DFT results

FeK3As2O6 (P-3m1)
functional: r2SCAN+U
remark: with a gain too small to trust
spin-spiral period: 7 Å
spin-spiral turn angle between the closest neighbors that turn, measured from collinear alignment: 60 °
spin-spiral rotation angle per unit length: 502 ° per nm